Calculated properties

Q: What does r2SCAN + spin-orbit coupling give for K2Mg5Sn3 in I4/mmm (r2SCAN structure)?
A: The product ρλ of resistivity and mean free path (constant mean free path, along a) is 77.0 ×10⁻¹⁶ Ω m², the product ρλ of resistivity and mean free path (constant mean free path, along c) is 871 ×10⁻¹⁶ Ω m² and the product ρλ of resistivity and mean free path (constant mean free path, from the conductivity's mean over directions) is 111 ×10⁻¹⁶ Ω m².

Q: What does r²SCAN give for η-AuSn₄ in Ccce (at the r2SCAN equilibrium geometry, lattice constants ordered c < a < b)?
A: The product ρλ of resistivity and mean free path (constant mean free path, along a) is 12.9 ×10⁻¹⁶ Ω m², the product ρλ of resistivity and mean free path (constant mean free path, along b) is 15.0 ×10⁻¹⁶ Ω m², the product ρλ of resistivity and mean free path (constant mean free path, along c) is 15.3 ×10⁻¹⁶ Ω m² and the product ρλ of resistivity and mean free path (constant mean free path, from the conductivity's mean over directions) is 14.3 ×10⁻¹⁶ Ω m².

Task: estimate the LAK result for hexagonal Laves phase ReBe₂ (structure optimized with r2SCAN).
Answer: product ρλ of resistivity and mean free path (constant mean free path, along a) 11.0 ×10⁻¹⁶ Ω m², product ρλ of resistivity and mean free path (constant mean free path, along c) 7.48 ×10⁻¹⁶ Ω m² and product ρλ of resistivity and mean free path (constant mean free path, from the conductivity's mean over directions) 9.48 ×10⁻¹⁶ Ω m²

Q: What does r²SCAN give for trigonal SrGe₂ (structure optimized with r2SCAN)?
A: The product ρλ of resistivity and mean free path (constant mean free path, along a) is 85.0 ×10⁻¹⁶ Ω m², the product ρλ of resistivity and mean free path (constant mean free path, along c) is 244 ×10⁻¹⁶ Ω m² and the product ρλ of resistivity and mean free path (constant mean free path, from the conductivity's mean over directions) is 109 ×10⁻¹⁶ Ω m².